Computed values

compound & case & theory & remark & result \\
\hline
the gas-phase dissociation AlBr2I⁺ → AlBrI + Br⁺ & - & ωB97M-V//ωB97X-D3(BJ) & not checked against measurements & reaction energy for dissociation at 0 K 6.04 eV \\
R3m-phase InGaZnO4 doped on the In site at Tl/(Tl + In) = 11.1 at.% (1.4×10²¹ Tl atoms/cm³) & host crystal with unmixed Ga and Zn layers at its undoped r2SCAN lattice constants, regularly spaced neutral dopants, without spin-orbit effects & r²SCAN & not checked against measurements & no. of free carriers per dopant (host conduction or valence band) 0.00 \\